First-principles data

formula  symmetry  case  functional  remark  result
Y2Zr2BiSb  Cmcm  -  r²SCAN  -  mean atomic volume 26.0 Å³/atom
TiAu5Zn4  P4/mmm  -  r²SCAN  doubtful: two programs disagree under PBEsol  DOS near EF (about ±0.4 eV) 0.346 states/eV per atom; maximum local spin moment 0.752 Bohr magnetons
KCr5Se8  C2/m  neutral selenium vacancy (VSe) (site 4 of 4), 28-atom cell, from the pure elements  r2SCAN+rVV10  doubtful: it includes the strain energy of another functional's geometry  energy of formation 2.68 eV
TiNb2Ge6  C222  -  HSE  -  Debye temperature from elastic constants 516.1 K
WSTe  Cm  chlorine-for-tellurium substitution (ClTe) (site 2 of 4), 25% Cl  r2SCAN+rVV10  -  lattice parameter along the a axis 27.36 Å; lattice parameter b 3.267 Å; cell parameter along the c axis 5.744 Å; average distance from the dopant site to its 3 nearest neighbors 2.559 Å; relative change in mean atomic volume -4.502 %
MgSbSe3  R-3  -  SCAN+rVV10  -  median energy of optical transitions 4.258 eV
Sc2Zr3C4  C2/m  -  DFT-LDA  -  DOS near EF (about ±0.4 eV) 0.404 states/eV per atom
ZrRh2  -  (100) slab, about 11 Å thick  r²SCAN  -  electron work function 3.86 eV
Sn2Se3  R-3m  2D slab, 2 layers  HSE06+D3(BJ)  -  electron work function 5.04 eV
Nb6C5N  P-31m  (10-10) surface, 4.6 Å film  r²SCAN  -  specific surface energy 3.39 J/m^2
Pt3Al  P4/mbm  Sc substituting for Pt (site 3 of 3), 1 in 24  r²SCAN  doubtful: a label or description may not fit the structure that was computed  average distance from the dopant site to its 12 nearest neighbors 2.821 Å
MgTb  Pm-3m  -  GGA-PBEsol  -  net magnetic moment μ 3.11 μB/atom
Mo4S5Se2Te  -  chlorine-for-selenium substitution (ClSe) (site 2 of 2) in a sheet, 1 in 8  HSE  -  lattice parameter along the a axis 3.230 Å; lattice parameter b 11.14 Å; separation of the outermost nuclei along the surface normal 3.637 Å; average distance from the dopant site to its 3 nearest neighbors 2.580 Å; areal strain based on area per atom 0.113 %
(010) Pt5AgZn6 surface  Cmmm  12.0 Å film  GGA-PBEsol  -  specific surface energy 1.79 J/m^2
(100) Cd2OSe surface  Pnma  6.0 Å film  GGA-PBEsol  -  electron affinity (EA) 4.57 eV
BaMg2AgGe  I4mm  -  DFT-LDA  -  DOS near EF (about ±0.4 eV) 0.444 states/eV per atom
NbVFe2  P4/mmm  -  GGA-PBEsol  -  formation energy from the elements -0.16 eV/atom
Cu2SnP2  P-3m1  -  SevenNet-0 (machine-learned potential)  -  arithmetic mean of the Voigt and Reuss shear moduli 29.67 GPa; modulus of elasticity (Hill average) 81.60 GPa; elastic stiffness c11 149.6 GPa; elastic stiffness c12 88.32 GPa; elastic stiffness c13 84.20 GPa; elastic stiffness c33 166.5 GPa
FeCo6NiPd  Cm  -  r²SCAN  -  mean atomic volume 11.4 Å³/atom
Ag2In2SeTe3  C2  -  TM  -  formation energy from the elements -0.20 eV/atom
Mg2AgF5  Cmcm  oxygen-for-fluorine substitution (OF) (site 3 of 3), 1 in 30  LC-ωPBE  -  calculated energy gap between occupied and unoccupied states 7.152 eV; total spin magnetic moment of the cell 1 Bohr magnetons; maximum local spin moment 0.450 Bohr magnetons
Nb2SSe3  P-6m2  tantalum-for-niobium substitution (TaNb) (site 1 of 3), 1 in 12  GAM  doubtful: it includes the strain energy of another functional's geometry  substitution energy E_sub 0.07 eV
ScZnVO4  Imma  neutral scandium vacancy (Vac_Sc), 28-atom cell  r²SCAN  -  mean radial displacement of the defect's first coordination shell (positive outward) 0.163 Å; largest atomic shift in the host crystal 0.218 Å
Cd2ZnS3  P63mc  (10-10) surface, 10.4 Å film  GGA-PBEsol  -  calculated minimum direct band gap 1.505 eV
Y2Cu2GeSn  P3m1  neutral tin vacancy (VSn), 24-atom cell, from the pure elements  SevenNet-l3i5 (machine-learned potential)  -  energy of formation 2.41 eV
(001) LaCoGe2 surface  Cmcm  12.6 Å film  HISS  -  DOS near EF (about ±0.2 eV) 0.364 states/eV per atom
Ta4Cr2C3  P3m1  niobium-for-tantalum substitution (NbTa) (site 4 of 4), 1 in 16  r2SCAN+SOC  -  DOS near EF (about ±0.4 eV) 0.408 states/eV per atom
Ba2Pd4AuGe3  P-4m2  mercury-for-gold substitution (HgAu), 1 in 4  r2SCAN+SOC  doubtful: it includes the strain energy of another functional's geometry  substitution energy E_sub -0.12 eV
Cr3Co  Cmcm  -  PET-OMat-S (machine-learned potential)  -  arithmetic mean of the Voigt and Reuss shear moduli 88.31 GPa; modulus of elasticity (Hill average) 222.6 GPa; VRH Poisson's ratio 0.260; longitudinal acoustic velocity (polycrystalline average) 5.913 km/s; transverse acoustic velocity vT in polycrystalline form 3.366 km/s; Debye temperature from elastic constants 494.3 K
Pt4NiCo5  Cmmm  -  PET-OMat-S (machine-learned potential)  -  arithmetic mean of the Voigt and Reuss shear moduli 98.61 GPa; modulus of elasticity (Hill average) 243.8 GPa; frequency of the highest optical mode at Γ in the computed cell 232.9 1/cm; VRH Poisson's ratio 0.236; longitudinal acoustic velocity (polycrystalline average) 4.429 km/s; transverse acoustic velocity vT in polycrystalline form 2.603 km/s
Al2SSe2  I41md  P substituting for S, 1 in 6  DFT-LDA  -  total spin magnetic moment of the cell 1 Bohr magnetons; maximum local spin moment 0.320 Bohr magnetons
Fe2SnBiO6  R3  neutral iron vacancy (VFe) (3-fold site), 40-atom cell  r²SCAN  not the ground state  DOS near EF (about ±0.4 eV) 0.273 states/eV per atom; DOS spin polarization near EF -99.98 %; total spin magnetic moment of the cell 34 Bohr magnetons; maximum local spin moment 3.948 Bohr magnetons